First-principles data

Hf2Zr6N in P-3m1; DFT-r2SCAN; heat of formation -0.4 eV per atom
triclinic intermetallic Ca₄₃Sc₆Al₁₇ in P1; DFT-r2SCAN; heat of formation -0.1 eV per atom
CdZn7P16 in C2; r2SCAN+rVV10; heat of formation -0.3 eV per atom
monoclinic PdAlF₅ (palladium aluminum fluoride) in C2/c; DFT-r2SCAN; heat of formation -2.8 eV per atom